DFT-PBEsol run on ZnN2H4Te (P2_1), v_{H}^× (site 3 of 4), cell size N_atoms = 32 finished: net spin magnetic moment per cell = 1 μ_B
DFT-PBEsol run on InAsS3, Ti_{As} in a sheet, 1 in every 4 substituted (remark: doubtful: the moment doesn't fit the electron count, so bands are partly filled on this k-mesh) finished: net spin magnetic moment per cell = 0.777 μ_B, maximum site-projected spin moment = 0.427 μ_B
SCAN+rVV10 run on Ba4GaTaO8 (Cmmm), As substituting for O (next to 1 Ga and 1 Ta), 1 in 24 finished: net spin magnetic moment per cell = 1 μ_B, maximum site-projected spin moment = 0.340 μ_B
r²SCAN+D3(BJ) run on α-cristobalite BeF2 (P41212), neutral F vacancy, 48-atom cell finished: net spin magnetic moment per cell = 1 μ_B, maximum site-projected spin moment = 0.063 μ_B
DFT-PBEsol run on Zn6Se5Te (P31m), neutral Zn vacancy (site 2 of 3), 36-atom cell finished: net spin magnetic moment per cell = 0.003 μ_B, maximum site-projected spin moment = 0.000 μ_B
DFT (LDA) run on calcium fluoride (Fm-3m), Te_{Ca}, 1 in every 8 substituted finished: net spin magnetic moment per cell = 2 μ_B, maximum site-projected spin moment = 1.214 μ_B
DFT-PBEsol run on Rh2O3(II)-type alumina, Br_{O} (site 1 of 2), 1 in every 24 substituted (remark: doubtful) finished: net spin magnetic moment per cell = 0.407 μ_B, maximum site-projected spin moment = 0.016 μ_B
TASK run on Sn3Si3N8 (P-6), Bi_{Si}, 1 in every 6 substituted (remark: doubtful) finished: net spin magnetic moment per cell = 0.333 μ_B, maximum site-projected spin moment = 0.084 μ_B
DFT-PBEsol run on Al2Sc2Y3N7 (C2/m), O_{N} (next to 3 Al and 3 Y), 1 in every 21 substituted (remark: doubtful) finished: net spin magnetic moment per cell = 0.317 μ_B, maximum site-projected spin moment = 0.013 μ_B
DFT (LDA) run on GaCuSr2O3S (P4/nmm), Sn_{Ga}, 25% Sn-doped (remark: doubtful) finished: net spin magnetic moment per cell = 0.200 μ_B, maximum site-projected spin moment = 0.058 μ_B
DSH run on OII-hafnium oxide, Li_{Hf}, 1 in every 8 substituted (remark: doubtful) finished: net spin magnetic moment per cell = 2 μ_B, maximum site-projected spin moment = 0.733 μ_B
DFT-r2SCAN run on FeCsF4 (Pbcm), Rb_{Cs}, 1 in every 4 substituted (remark: not the ground state) finished: net spin magnetic moment per cell = 20 μ_B, maximum site-projected spin moment = 4.294 μ_B
r²SCAN+D3(BJ)-ATM run on MgScSnN3 (Cc), C substituting for N (next to 1 Mg, 2 Sc and 1 Sn), 1 in 24 finished: net spin magnetic moment per cell = 1 μ_B, maximum site-projected spin moment = 0.513 μ_B
DFT-r2SCAN run on LaZn3N3 (P63/mmc), Ga substituting for Zn (4-fold site), 1 in 18 (remark: doubtful) finished: net spin magnetic moment per cell = 0.250 μ_B, maximum site-projected spin moment = 0.034 μ_B
DFT-PBEsol run on wolframite-type GaTaO4 (P2/c), Ag substituting for Ga, 1 in 4 finished: net spin magnetic moment per cell = 1.967 μ_B, maximum site-projected spin moment = 0.746 μ_B
DFT-HSE06 run on MnTa3Se8 (Imm2), Bi_{Se} (site 4 of 4), 1 in every 16 substituted (remark: not the ground state) finished: net spin magnetic moment per cell = 6.819 μ_B, maximum site-projected spin moment = 3.885 μ_B
r²SCAN+D3(BJ) run on strontium peroxide (Cmcm), Lu_{Sr}, 1 in every 12 substituted finished: net spin magnetic moment per cell = 1 μ_B, maximum site-projected spin moment = 0.489 μ_B
DFT-PBEsol run on GaRuF6 (R-3), v_{Ru}^×, cell size N_atoms = 32 finished: net spin magnetic moment per cell = 6 μ_B, maximum site-projected spin moment = 1.205 μ_B
DFT (LDA) run on Ni2Ca2OF11 (P1), middle dopant pair finished: net spin magnetic moment per cell = 0.000 μ_B, maximum site-projected spin moment = 0.000 μ_B
HISS run on Hf3CrAl2C2 (P3m1), neutral O interstitial, 32-atom cell finished: net spin magnetic moment per cell = 9.248 μ_B, maximum site-projected spin moment = 2.655 μ_B
r²SCAN+D3(BJ) run on β-zinc molybdate, vanadium-on-Zn substitution, 1 in every 4 substituted finished: net spin magnetic moment per cell = 3 μ_B, maximum site-projected spin moment = 1.843 μ_B
DFT-HSE06 run on rock-salt barium oxide, Gd_{Ba}, 1 in every 16 substituted (remark: doubtful) finished: net spin magnetic moment per cell = 6.75 μ_B, maximum site-projected spin moment = 6.851 μ_B
DFT-HSE06 run on WMoSe4 (P-6m2), Fe substituting for W, 1 in 4 finished: net spin magnetic moment per cell = 2 μ_B, maximum site-projected spin moment = 3.171 μ_B
r²SCAN+D3(BJ) run on TaCl3Br (Immm), neutral Br interstitial, 30-atom cell finished: net spin magnetic moment per cell = 1 μ_B, maximum site-projected spin moment = 0.299 μ_B